{"compound": "a-SiO2 surface at a coverage of 4.1 OH/nm²", "system": "band of the O-H stretch of weakly hydrogen-bonded OH bonded to Si (the lower in wavenumber of 2 such; one mode per cell) at the reacting site before the step O-H* + O-MoCl4* → (O)2MoCl3* + HCl (earlier: MoCl5 binds at O-H and loses Cl as HCl), supercell cross-section 1.5 nm²", "method": "DFT (PBEsol)", "remark": "one small patch, and a learned potential made the glass", "average length of the bonds undergoing the stretching vibration [Å]": 0.991}
{"compound": "Si(110) surface with all other sites capped by H", "system": "band of the Si-N stretch of NH2 bonded to Si (mixed with the motion of the slab's own bonds; one mode per cell) at the reacting site after the step NH3(g) → NH2* + H* (at two bonded surface atoms (bare Si and bare Si)), supercell cross-section 1.3 nm²", "method": "DFT (PBEsol)", "remark": "the product may have lower forms", "average length of the bonds undergoing the stretching vibration [Å]": 1.738}